Calculated properties

Task: estimate the harmonic transition-state theory on RPBE//rev-vdW-DF2 result for the dissociation of adsorbed CH2CCH2 into adsorbed CH2CCH and H on Co(0001) (remark: the saddle is mainly another motion than the bond's breaking).
Answer: 300 °C reverse rate constant per site at unit coverages, log10(k/s⁻¹) 4.5 and log10 of the reactive sticking coefficient at 300 °C -1.2

Q: What does r2SCAN meta-GGA give for a Ga atom (bonded to 4 O; 2.55 Å from the defect) at interstitial H (charge -1; as a hydroxyl; nearest metals Ga at 2.3 Å, Ga at 2.6 Å, In at 2.6 Å, In at 2.9 Å and Ga at 3.1 Å) in amorphous In-Ga oxide (In:Ga = 1:1) (remark: not checked against measurements; a learned potential made the glass; metals trap two of the electrons, and in HSE06 such forms are almost never as stable as charge +1; includes a lasting rearrangement of the glass; without the cell's charged background, about 0.2 eV higher per unit of positive charge; with the core hole its sign may differ)?
A: The initial-state Ga 1s core-level shift (CLS) from the mean Ga binding energy in the defect-free film is 0.49 eV and the initial-state chemical shift of the Ga 1s XPS binding energy from the same atom's defect-free value is -0.11 eV.

Q: What does rev-vdW-DF2 give for the reaction Ir(cod)(Cp)* → Ir(cyclo[CCH2CH2CHCHCH2CH2CH])(Cp)* + H* on Ir(111) precovered with 1.2 (Cp) per nm² (1.61 nm² cell, cod: 1,5-cyclooctadiene) (remark: this method missed its lab check on clean surfaces' barriers; it binds differently on the clean surface)?
A: The ΔEa,app (covered − clean), with gas-phase reference states is 0.50 eV.

Task: estimate the PBEsol + non-self-consistent spin-orbit coupling on rescaled r²SCAN geometries result for an unsupported Ø 0.94 nm nanowire with [001] axial orientation, made of tetragonal Al3Hf in I4/mmm (tI8 D0₂₂ lattice, 36 atoms per period, as Al27Hf9, at 300 K, current parallel to the wire) (remark: not checked against measurements; partly reconstructed from the ideal cut; a lower structure may have been missed).
Answer: ballistic electrical conductance for a chemical potential shift of -0.2 eV 1.87 G₀, ballistic electrical conductance for a chemical potential shift of -0.1 eV 2.16 G₀, ballistic electrical conductance for a chemical potential shift of +0.1 eV 1.33 G₀ and ballistic electrical conductance for a chemical potential shift of +0.2 eV 1.76 G₀

Q: What does r²SCAN ΔSCF on r²SCAN+rVV10 geometries give for an Al atom (in C4H10AlO; bonded to O and C, and to 2 O of the surface) of the adsorbed product of the step O-AlEt2* + H2O2 → O-AlEt(OEt)* + H2O (earlier: AlEt3 monomer binds at O-H and loses Et as C2H6) on hydroxyl-covered (0001) face of alpha-Al2O3 bearing 15.3 bridged OH groups per square nanometre (θ = 0.73 nm⁻²) (remark: its lab check passed, but had no case like this; its calibration, in a metal, may not carry over; the product may have lower forms)?
A: The Al 2p3/2 core-level binding energy (CLBE, from the surface's pre-adsorption vacuum level, aligned to one measured peak) is 77.40 eV.

Task: estimate the r²SCAN with half a core hole result for an O atom (neighbours Ga at 1.80 Å (which has 5 O), In at 2.03 Å (6 O), In at 2.11 Å (6 O); 3.92 Å from the defect) at an O vacancy (charge 0; the missing O was bonded to 1 In, 1 Ga and 2 Zn; nearest metals Ga at 1.3 Å, Zn at 1.8 Å, Zn at 1.9 Å, In at 2.4 Å and In at 3.3 Å) in In-Ga-Zn oxide (amorphous, 2:3:1 metal atomic ratio) (remark: such values missed their lab check; a learned potential made the glass).
Answer: ΔE_onset (O K-edge XAS, relative to the same atom without the defect) -0.42 eV and change in oxygen K-edge X-ray absorption centroid energy from that of the same atom without the defect -0.20 eV

Task: estimate the DLPNO-CCSD(T)/CBS//B3LYP-D4 plus ωB97M-V/SMD solvation result for aq. H2O2 oxidation of SiH2(GeH3)-GeH3 (Si-Ge bond, SiGe cluster model) (single-step oxidation, etchant concentration 1 mol L⁻¹, no added explicit H2O) (remark: this method missed its lab check).
Answer: G_rel of the reactant complex (RC) at 25 °C, with the infinitely separated reactants set to zero 26.1 kJ/mol, ΔG‡ relative to separated reactants (Si-O and Ge-O forming, Si-Ge and O-O breaking, 25 °C) 173.7 kJ/mol and ΔG of the product complex vs. separated reactants (25 °C) -415.9 kJ/mol

Q: What does RPBE give for vacancy-mediated Ge diffusion on the Zr sublattice in cubic zirconium nitride (path: the lowest for long-range travel) (remark: a rival form or path lies close; not checked against measurements)?
A: The lowest principal value of the elastic dipole difference, saddle point minus orientation-averaged ground state (positive = expansive) is 3.9 eV, the middle eigenvalue of ΔP = P_saddle − ⟨P_ground state⟩, with ⟨ ⟩ the average over orientations (positive for lattice expansion) is 8.1 eV and the largest eigenvalue of ΔPij = Pij(saddle) − ⟨Pij(ground state)⟩ averaged over orientations (positive for lattice expansion) is 21.8 eV.

Task: estimate the RPBE//rev-vdW-DF2 result for the elementary step SiH2Cl2* → SiHCl2* + H* on NbSi2(10-12) (Si termination) with CH3O pre-adsorbed at 7.8 per nm² (supercell area of 1.53 nm²) (remark: not checked against measurements; the surface itself rearranges; an adsorbed state may be short-lived; it may split as it lands).
Answer: reaction energy for separately adsorbed reactants and products 2.11 eV

Q: What does r²SCAN + transition-state theory with a kT/h prefactor give for O vacancy in the vicinity of the a-SiO2/a-Al2O3 interface (2.1 Å into the amorphous Al2O3 from interface 1, total charge +2, reaction: H in the O vacancy + H on a nearby anion → the vacancy + H2) (remark: one path at one site in one model; an end point may not be fully relaxed; may include a change elsewhere in the stack; the reactants have a lower arrangement; not checked against measurements)?
A: The order of magnitude, log10(k/s⁻¹), of the forward rate with zero-point vibrational energy correction at 125 °C is 2.3 and the order of magnitude, log10(k/s⁻¹), of the forward rate with zero-point vibrational energy correction at 400 °C is 6.9.

Task: estimate the r²SCAN + one-dimensional multiphonon theory with HSE06 coupling result for an O vacancy adjacent to Ga at the Zn position in ZnO (zinc oxide) (spin-polarized, total moment 1 μB at charge state +2 and 0 μB at charge state +1) (remark: one charge is never the lowest (negative U); the pair isn't bound at some charges; one charge would lose its carrier to a band; such values missed their lab check badly, and real capture can be far faster).
Answer: direct multiphonon-emission cross section for valence-band hole capture at 300 K, q = +1 6.7e-24 cm²

Q: What does binary-encounter-Bethe (BEB) theory on G0W0 levels//ωB97X-D3(BJ) give for gaseous VO2 (name: vanadium dioxide) (remark: not checked against measurements)?
A: The total cross section for ionization by electron impact at 70 eV is 7.35 Å², the total cross section for ionization by electron impact at 100 eV is 7.48 Å², the total cross section for ionization by electron impact at 200 eV is 6.45 Å², the total cross section for ionization by electron impact at 500 eV is 4.08 Å² and the total cross section for ionization by electron impact at 1000 eV is 2.55 Å².

Task: estimate the ωB97M-V/SMD//B3LYP-D4 result for the aqueous reaction SiHF2(SiH3) + NH2OH → SiHF2(ONH2) + SiH4 (undissociated molecules at 1 mol/L in pure water, no explicit solvent) (remark: checked against only a few measurements).
Answer: change in Gibbs energy on reaction at 25 °C -117.1 kJ/mol and electronic reaction energy -114.5 kJ/mol

Task: estimate the r²SCAN + T-matrix and Boltzmann transport result for Mn on In's site in zinc-blende InAs in F-43m (charge -1, 5 unpaired electrons, no free-carrier scattering, 1e20 defects/cm³) (remark: this method missed its lab check on dopants that give free carriers; leaves out scattering by the defect's spin or reorientation; the change in the bonds probably reaches beyond the atoms calculated; the host's gap nearly or wholly closes in this functional).
Answer: LTC at 300 K with the defect modelled solely by its mass difference ΔM 21.0 W/mK

Task: estimate the PW6B95-D3(BJ)//ωB97X-D3(BJ) result for the product complex of the gas-phase ligand exchange Ni(acac)2 + SiCl4 → Ni(acac)Cl + SiCl3OC(CH3)(CHC(CH3)(O)) (triplet; acac: acetylacetonate) (remark: not checked against measurements; a ground state's spin is unsure).
Answer: enthalpy minus the summed enthalpies of the isolated reactants, all at 298 K -37.4 kJ/mol

Q: What does HSE06-D3(BJ)//r²SCAN+rVV10 give for the etch step (*N)2Si(OH)2 + H2O(g) → (*N)Si(OH)3 + *NH (H2O breaking the Si-N back bond, with a neighbouring group of the surface as the proton's relay; once the site has reacted with 1 H2O; the site also has a dative bond to *NH2) on OH/NH-terminated β-Si3N4(0001) (6.0 OH/nm², 6.0 NH/nm²) (cell area 1.50 nm²) (remark: includes the relief of any strain from the step before; one edge is a state of the slab's back; other bonds change too; the surface is metastable, as it has a lower form)?
A: The calculated bandgap of the thin slab with surface states in the adsorbed-product configuration is 5.05 eV.